First-principles data

gaseous MoO2Cl(OiPr), name: chloro(isopropoxo)dioxomolybdenum | ωB97M-V without VV10//ωB97X-D3(BJ) | permanent dipole moment (PDM): 4.03 D
pristine Cu(111), reaction C4H9S* + NH3 → BuSH + NH2* at a full inhibitor layer of butanethiol (bound by BuSH → C4H9S* + ½ H2; 6.1 per nm²), supercell area of 1.48 nm² | optB88-vdW//r²SCAN+rVV10 (remark: r2SCAN+rVV10 missed its lab check on layers' densities and losses; a higher saddle may lie on the way) | ΔE‡ relative to the separated reactants: 1.49 eV
2×1-reconstructed Si(100) with both atoms of each dimer terminated by one H apiece, reaction Si-H* + Mo(NMe2)4 → Si-NMe2* + MoH(NMe2)3 (Mo(NMe2)4 = tetrakis(dimethylamido)molybdenum), supercell area of 1.18 nm² | rev-vdW-DF2//r²SCAN+rVV10 (remark: r2SCAN+rVV10 missed its lab check on barriers; an electron probably moves on adsorption; from a constrained structure, not a true saddle) | Ea from the adsorbed state: 0.95 eV
reaction Rh(EtCp)(chd)* + O* → Rh(chd)* + cyclo[C(CH2CH3)(O)CHCHCHCH]* on Rh(211), chd: 1,3-cyclohexadiene | rev-vdW-DF2 (remark: this method missed its lab check; a much lower path may exist; only an estimate, as no saddle converged) | barrier height from the separately adsorbed reactants: 2.59 eV
F/NH-terminated β-Si₃N₄(0001) (6.0 F/nm², 6.0 NH/nm²), etch step (*N)2(*NH)SiF + HF(g) + H2O(g) → (*N)2SiF2···*NH2 + H2O(g) (HF adding across the Si-N back bond (to *NH), with H2O as the proton's relay), in-plane cell area of 1.50 nm² | HSE06-D3(BJ)//r²SCAN+rVV10 (remark: one edge is a state of the slab's back) | slab LUMO energy vs. vacuum after reaction, with any gas-phase product removed: -2.12 eV
polar Pca2₁ ZrO₂ containing Y on 6.25% of cation sites together with compensating O-site vacancies on 1.56% of O sites, biaxially strained (0%) (001) film, single Zr₃₀Y₂O₆₃ SQS, coherent polarization reversal by exchange of the polar and nonpolar spacer layers | DFT-PBEsol (remark: not checked against measurements) | energy barrier to polarisation reversal, ΔEb: 33.6 meV per formula unit | ΔE between final and initial polarization states, E_final − E_initial, with dopants kept on their original sites: 16.6 meV per formula unit | Ps along c (ΔP/2): 48.3 μC cm⁻²
rutile polymorph of TiO₂, (100) film clamped to the lattice of RuO2, space group Pnn2, the ideal rutile cell's axes | DFT (LDA) (remark: the same calculation in PBEsol on the r2SCAN+rVV10 structure missed its lab check) | electronic contribution to the permittivity along a: 7.64 | b-axis optical permittivity: 7.44 | ε∞ (E ∥ c): 7.97
α-cristobalite SiO₂(101) slab with single (Q3) silanols at a coverage of 4.9 nm⁻², surface O atom (bonded to H and Si, and to Al of the adsorbate; donating an H bond to O; 0.2 Å below the adsorbate-free surface's top heavy atom) beside the adsorbed product of the step O-AlMe2* + O3 → O-AlMe(CH2-OOOH)* (earlier: AlMe3 monomer binds at O-H and loses Me as CH4), areal coverage of 0.61 per square nanometer | r²SCAN+rVV10 (remark: the product may have lower forms) | bond distance R(O–H): 0.99 angstrom | bond distance R(O–Si): 1.69 angstrom | O(surface)-Al(adsorbate) bond distance: 1.94 angstrom | H···acceptor distance of the hydrogen bond donated to O: 1.95 angstrom
the gas-phase dissociative ionization e⁻ + FeF → Fe + F⁺ + 2 e⁻ | CCSD(T)//ωB97X-D3(BJ) (remark: not checked against measurements; a ground state's spin is unsure) | thermodynamic threshold (T = 0 K): 22.03 eV
gaseous PtF2, name: platinum difluoride | ωB97X-D3(BJ) | ZPE: 0.106 eV
an extra Al atom in amorphous CaMgSi2O6, charge +2, Fermi level at mid-gap, mean over cells' lowest sites | DFT (r2SCAN) (remark: not checked against measurements; a learned potential made the glass; charge or spin leaves the guest in some cells) | solution energy with bulk aluminum as the reference state: -0.80 eV | E_sol vs. isolated Al atom: -4.39 eV
polar o-Hf₀.₅Zr₀.₅O₂ with 6.25% of the cations replaced by Ti, (111) film, -1% biaxial strain, one Hf₁₅Zr₁₅Ti₂O₆₄ SQS, lowest-barrier unconstrained switching path found, 32 f.u. | DFT-PBEsol (remark: not checked against measurements) | energy barrier to polarisation reversal, ΔEb: 34.8 meV per formula unit
amorphous phase of InGaZnO₄ (270 K/ps quench), O atom (bonded to 1 In and 2 Ga at 1.78 to 2.05 Å), non-defective cell, melt-quench realization 8 | LAK on r²SCAN geometries (remark: such values missed their lab check; a learned potential made the glass; the sign means little, as η is near 1) | NQCC C_Q for ¹⁷O: -5.02 MHz
t-HfO₂, interstitial H atom (Hᵢ) | hybrid DFT (HSE06) (remark: this charge state isn't settled) | shortest H–O separation, defect charge +1: 1.01 angstrom | shortest H–Hf separation, defect charge -1: 2.23 angstrom
attack of OH⁻ on Si(OH)₃-OSn(OH)₃ (a cluster representing tin silicate) that breaks the Si–O bond in water, 3 additional explicit water molecules, 1 M etchant, associative mechanism | PBE0-D3(BJ)/SMD//B3LYP-D4 (remark: this method missed its lab check; includes the metal's uptake of water; the metal may hold too few waters; forms with a further bridge, which can be much lower, were left out) | free energy of the pre-reaction complex with respect to the isolated reactants at 25 °C: -78.9 kJ/mol | ΔG(separated reactants → TS1) for Si-O formation with 2 H transfers at 25 °C: 17.6 kJ/mol | Gibbs free energy of the intermediate (adduct) relative to the separated reactants at 25 °C: -24.8 kJ/mol | Gibbs free energy change ΔG on going from the separated reactants to the second TS (Si–O scission) at 25 °C: -18.9 kJ/mol | Gibbs free energy of the product complex relative to the separated reactants at 25 °C: -74.9 kJ/mol
bare Mo(110) versus methylated amorphous SiO2 (a model of SiOCH), with 2.8 Si-CH3 and 1.4 OH per nm², initial uptake of bis(ethylcyclopentadienyl)ruthenium after the inhibitor ethanol (100 Pa; a layer with a one-molecule gap in each cell wherever it stays), precursor at 10 Pa | transition-state theory on rev-vdW-DF2//r²SCAN+rVV10 (no better than guessing on published processes) (remark: this method missed its lab check on sticking probabilities; first steps on ideal surfaces, not a film's selectivity; one patch of a glass that a learned potential made; the slab may have a lower form; this approach missed its lab check on selectivity; uptake on Mo(110) is rough; uptake on SiOCH is rough) | log10 of the ratio of the uptake rate on Mo(110) to that on SiOCH at 250 °C: 8.6 | log10 of the ratio of the uptake rate on Mo(110) to that on SiOCH at 350 °C: 6.5
aqueous reaction H3PO4 + Ti(NH2)3(NHTi(NH2)3) → Ti(NH2)4 + Ti(NH2)3(OP(O)(OH)2), 1 M undissociated species in pure water, implicit solvent only | ωB97M-V/C-PCM//B3LYP-D4 (remark: checked against only a few measurements) | ΔG of reaction (25 °C): -98.9 kJ/mol
non-crystalline In-Zn oxide of metal composition In:Zn = 1:3, Zn atom (bonded to 4 O at 1.97 to 2.03 Å), non-defective cell, melt-quench realization 1 | HSE06 on r²SCAN geometries (remark: such values missed their lab check; a learned potential made the glass; the sign means little, as η is near 1) | C_Q(⁶⁷Zn): 15.3 MHz
W/Si/W sandwich with bcc (110) leads and an Si coverage of 12.3 atoms/nm², bottom layer named first, in-plane close-packed directions parallel | DFT (r2SCAN) (remark: an idealized interface) | σ_Bader(Si): -4.0 e/nm²
H-covered InP(001)-2×2, reaction Al(CH3)3(g) + H* → Al(CH3)2* + CH4(g) (exchange with a surface group; the molecule's C atom bonds to the surface group's H atom, and the rest of the molecule stays on the surface) at a surface P atom, a single H on every dimer, surface cell of 1.39 nm² | rev-vdW-DF2//r²SCAN+rVV10 (remark: not checked against measurements) | activation barrier from the adsorbed state: 0.83 eV | ΔETS with reactants at infinite separation as reference: -0.14 eV | reverse activation energy from the adsorbed products: 0.96 eV
reaction MoCl₅(g) + 5/4 CH₃OH(g) → Mo(s) + 5/4 CO(g) + 5 HCl(g), per Mo atom deposited | optB88-vdW//rev-vdW-DF2 (remark: this method missed its lab check, putting depositions too far uphill) | electronic energy of reaction: 2.88 eV | ΔG_rxn (200 °C, each gas at 1 bar): -0.16 eV | ΔG_rxn (300 °C, each gas at 1 bar): -0.68 eV | ΔG_rxn (400 °C, each gas at 1 bar): -1.20 eV
wurtzite GaN in P6₃mc, hexagonal, vacancy-H pair (V_Ga–Hᵢ), charge +1, spin 3/2, about Cs symmetry, nucleus: Ga with 4 N at 1.93 to 1.94 Å, 1.94 Å from the atom with the most spin, mean of 2 alike, the lower in isotropic coupling's size of 2 such | PBEsol on HSE06 geometries (remark: a state with opposed spins is lower; the ground state is unsure) | ⁶⁹Ga quadrupole coupling constant: 8.60 MHz | atomic spin population (Voronoi partitioning): 0.000 electrons
gas-phase reaction Sn(NMe2)3(OH) → Sn(NMe2)2(OH) + NMe2 | r²SCAN-D4//PBE0-D3(BJ) (remark: not checked against measurements) | ΔH_diss(298 K) of the bond: 179.9 kJ/mol
tetragonal P42/nmc ZrO₂ with Mg substituting 6.25% of the cation sites and charge-compensating vacancies on 3.12% of the O sites, epitaxially strained to the (001) plane of the polar phase at -2% biaxial strain, in its own lowest-energy orientation, single Zr₃₀Mg₂O₆₂ SQS | DFT (r2SCAN) (remark: not checked against measurements) | ε∞ (mean): 4.92